compound  space group  theory  result
C₁₃H₁₈N₂O  P2₁  HSE06 hybrid DFT  calculated E_g^dir 4.87 eV; calculated band gap in the presence of spin-orbit coupling 4.87 eV
Cu(O2)F3  P2/m  HSE06 hybrid DFT  calculated E_g^dir 0.88 eV